[DFT-r2SCAN] 4H-silicon carbide, Al-on-C substitution, C(k) site, total magnetization 1 μ_B (q = +4) and 2 μ_B (q = +3) (remark: it has rearranged away from the named sites; the spin is unsure; a lower electronic state was found; one vibration describes it poorly; one charge would lose its carrier to a band; from an extrapolated curve; such barriers missed their lab check, and real ones can be far lower): Marcus electron-capture barrier, q = +4 = 0.97 eV, Marcus hole-capture barrier, q = +3 = 0.24 eV